{"formula": "post-perovskite calcium ruthenium trioxide", "case": "calculated at 300 K", "xc": "DFT-r2SCAN", "cubic-to-harmonic force ratio in percent at classical thermal displacements": 15, "Γ_4ph as a percentage of Γ_total for heat-carrying phonons": 5, "wave-like tunneling share of κL in percent": 2}
{"formula": "CNAS (NbAl3Ca3Si2O14)", "xc": "DFT-r2SCAN", "thermal expansion coefficient along the a axis at room temperature [×10⁻⁶ K⁻¹]": 8.9, "coefficient of linear thermal expansion (CLTE) parallel to b at room temperature [×10⁻⁶ K⁻¹]": 8.9, "linear thermal expansion coefficient along the c axis at room temperature [×10⁻⁶ K⁻¹]": 6.1}
{"formula": "bismuth scandate", "sg": "No. 148", "xc": "DFT-r2SCAN", "maximum phonon frequency [cm⁻¹]": 629, "maximum ωLO(Γ) [cm⁻¹]": 629, "phonon band centre [cm⁻¹]": 290, "Debye temperature from the mean phonon frequency [K]": 556, "largest frequency gap in the phonon band structure [cm⁻¹]": 0, "zero-point vibrational energy (ZPVE) [meV per atom]": 53.9}
{"formula": "MnAg6F12", "sg": "No. 148", "xc": "r2SCAN+U", "remark": "without LO-TO splitting", "highest Γ-point phonon frequency [cm⁻¹]": 563}
{"formula": "GaK3S3", "sg": "No. 14", "xc": "r2SCAN+rVV10", "rms atomic displacement of potassium per Cartesian direction at 0 K [angstrom]": 0.070, "rms atomic displacement of gallium per Cartesian direction at 0 K [angstrom]": 0.046, "rms atomic displacement of sulfur per Cartesian direction at 0 K [angstrom]": 0.062}
{"formula": "Ca2La3Sb3O14", "sg": "R-3m", "case": "at 300 K", "xc": "DFT-r2SCAN", "cubic-to-harmonic force ratio in percent at classical thermal displacements": 15, "Γ_4ph as a percentage of Γ_total for heat-carrying phonons": 22, "wave-like tunneling share of κL in percent": 17}
{"formula": "selenium monosulfide", "sg": "No. 5", "xc": "r2SCAN+rVV10 and r2SCAN", "remark": "signs depend on the cell's orientation", "piezo constant e14 [C/m2]": 0.11, "piezo constant e16 [C/m2]": 0.13, "piezo constant e21 [C/m2]": 0.10, "piezo constant e22 [C/m2]": 0.14, "piezo constant e23 [C/m2]": 0.15, "piezo constant e25 [C/m2]": 0.16}
{"formula": "GaNi2Mg3", "sg": "No. 227", "xc": "DFT-r2SCAN", "superconducting transition temperature for μ* = 0.10 [K]": 0.00, "superconducting transition temperature for μ* = 0.16 [K]": 0.00}